Within hybrid DFT (HSE06), the oxygen vacancy near the interface between Al₂O₃ and As-terminated GaAs(001) (4.7 Å into amorphous Al₂O₃ from interface 1, the upper As-terminated GaAs(001) face against Al₂O₃, site bonded to 2 Al) (remark: one site in one model; one charge is only metastable; a lower structure may be missing; this method missed its lab check) is found to have a +2/+1 CTL relative to the GaAs VBM of -0.19 eV, a (+2/+1) charge transition level below the CBM of GaAs of 1.43 eV, a Fermi level above the amorphous Al₂O₃ VBM at which charge states +2 and +1 have equal formation energy of 3.72 eV, a (+2/+1) charge transition level below the CBM of amorphous Al₂O₃ of 1.71 eV, a +2/0 CTL relative to the GaAs VBM of -0.60 eV and a (+2/0) charge transition level below the CBM of GaAs of 1.85 eV.